Simulation summary

| Compound | Space group | Functional | DMC correction to E_coh [eV per atom] |
|---|---|---|---|
| zinc-blende BP | F-43m | diffusion Monte Carlo on cohesion (with LDA's fixed nodes, against r²SCAN) | -0.06 |